Computed values

formula	space group	functional	remark	formation energy referenced to the P4/nmm phases of NbRuN and NbRuC [meV/atom]
tetragonal Nb<sub>4</sub>Ru<sub>4</sub>C<sub>3</sub>N	I4mm	r2SCAN+SOC	doubtful: the cell and its end members may not have kept one structure	-1.892